Calculated properties

orthorhombic Al2SiO4F2 [Fdd2] by r²SCAN => net spin moment 0.00 μB/atom